DFT results

| crystal | symmetry | method | result | observed |
|---|---|---|---|---|
| monoclinic S4 Ti1 W1 | P21/m | r2SCAN+rVV10 | cell volume per atom 18.8 A^3/atom | - |
| CsLiMgH4 | R3m | DFT (r2SCAN) | formation energy per atom -0.34 eV/atom | - |
| rhombohedral AlSbO4 (aluminum antimonate) | R32 | diffusion Monte Carlo on cohesion (with LDA's fixed nodes, against r2SCAN) | DMC correction to the cohesive energy 0.07 eV/atom | - |
| orthorhombic F6 Hg2 Pb1 | Immm | DFT (r2SCAN) | bulk modulus 94 GPa | - |
| orthorhombic Ca1 Mg1 Pb1(101) | Pnma | DFT (r2SCAN) | surface formation energy 0.72 J/m² | - |
| orthorhombic Al1 Ge1 N3 Zn1 | Pna21 | DFT (r2SCAN) | cell volume per atom 11.1 A^3/atom | - |
| tetragonal Co1 Mg1 S2 | I-42d | r2SCAN+rVV10 | calculated smallest valence-to-conduction band separation at the same k-point 1.60 eV | - |
| rhombohedral bismuth ferrite(11-20) | - | r2SCAN+U | surface formation energy 1.14 J/m² | - |
| monoclinic CoSi (cobalt monosilicide) | P21/c | DFT (r2SCAN) | volumetric mass density 6.85 g/cm^3; energy above the lowest-energy combination of other phases 29 meV atom⁻¹; cohesive energy 5.15 eV/atom; N(EF) 0.10 per eV per atom | CoSi (FeSi type, P213): density 6.592 g/cm³ (X-ray) |
| cubic RhSe2 (rhodium diselenide) | Fd-3m | r2SCAN+rVV10 | magnetization M 0.00 μB/atom | - |
| monoclinic Al2 O5 Sn2 | P21 | r2SCAN+rVV10 | calculated smallest valence-to-conduction band separation at the same k-point 2.38 eV | - |
| orthorhombic Ge1 In2 Se5 | Cmc21 | r2SCAN+rVV10 | formation energy per atom -0.51 eV/atom | - |